Calculated properties

r2SCAN gives Se-doped wurtzite ZnO (2.08% anion substitution) (stress-free, Zn48O47Se cell, uniform polarization reversal through the layered hexagonal structure) (remark: not checked against measurements) a switching barrier E_b of 129.5 meV per formula unit, an energy difference between the reversed and initial states at fixed dopant positions of 0.0 meV per formula unit and a spontaneous polarisation along c, taken as half the switched charge of 84.1 μC cm⁻².
PBEsol gives polar Pca2₁ Hf0.5Zr0.5O2 with cation-site fractions of 6.25% Y and 6.25% P (stress-free, one quasi-random Hf14Zr14Y2P2O64 cell, lowest unconstrained path found for polarization reversal in 32 formula units) (remark: not checked against measurements; may be too low) a switching barrier E_b of 96.2 meV per formula unit.
r2SCAN+rVV10 gives polar orthorhombic (Pca21) Hf0.25Zr0.75O2 with uncompensated vacancies on 3.12% of the O sites (stress-free, one quasi-random Zr24Hf8O62 cell, uniform polarization reversal with oxygen crossing the cation planes, through Pbcm) (remark: not checked against measurements; a harder search found a lower structure) a switching barrier E_b of 120.6 meV per formula unit and an energy difference between the reversed and initial states at fixed dopant positions of 3.5 meV per formula unit.
LDA gives Ba-doped polar orthorhombic Hf0.5Zr0.5O2 (Pca2₁) with Ba on 6.25% of cation sites and charge-compensating vacancies on 3.12% of O sites ((111) film at +2% biaxial strain, one quasi-random Hf15Zr15Ba2O62 cell, uniform polarization reversal with oxygen crossing the cation planes, through Pbcm) (remark: not checked against measurements; the polar phase is strongly distorted) a switching barrier E_b of 140.5 meV per formula unit, an energy difference between the reversed and initial states at fixed dopant positions of 11.5 meV per formula unit and a spontaneous polarisation along c, taken as half the switched charge of 70.6 μC cm⁻².